First-principles data

| compound | space group | functional | result |
|---|---|---|---|
| SrNb₂Se₄(100) surface | No. 60 | r2SCAN+rVV10 | electron work function 1.9 eV |
| BeZn₂Si₃As₆(110) surface | No. 122 | r2SCAN | IP 5.4 eV |
| TaFeSn | F-43m | r2SCAN | mass per unit volume 10.90 g/cm3; decomposition energy (negative if stable) 117 meV per atom; cohesive energy per atom 5.21 eV atom⁻¹; electronic DOS g(EF) 0.34 per eV per atom |
| La₈Ga₁₅SbO₃₆ | No. 8 | r2SCANh | calculated band gap including spin-orbit coupling 2.80 eV; mass per unit volume 5.99 g/cm3; decomposition energy (negative if stable) 117 meV per atom |
| Cs₁₄Ag₇Bi₆AuCl₄₂(101̄) surface | No. 2 | r2SCAN | specific surface energy 0.2 J/m^2 |
| NaB₄C₂N₃ | No. 15 | r2SCAN | calculated VBM–CBM gap 2.6 eV |
| MgZrRh₂(210) surface | No. 225 | r2SCAN | electron work function 3.6 eV |
| Hf2Te | C2/m | PBEsol | V/N 25 Å³/atom |